Simulation summary

BaInGe in P3m1
functional: DFT-r2SCAN
CIELAB lightness: 70
a* value: 6
CIE 1976 b* coordinate: -1
metric chroma C*ab: 6